Computed values

Compound & System & Theory & Remark & Principal ⁶⁹Ga hyperfine value (smallest in size) [MHz] & Principal ⁶⁹Ga hyperfine value (middle in size) [MHz] & Principal ⁶⁹Ga hyperfine value (largest in size) [MHz] \\
\hline
gallium nitride (GaN) & substitutional Ge impurity at the N site, charge +2, spin 3/2, about C3v symmetry, nucleus: Ga with 4 N at 1.92 to 1.96 Å, 5.0 Å from the atom with the most spin, mean of 6 alike & HSE06 & the isotropic part lacks core polarization & 1.57 & 1.98 & 5.79 \\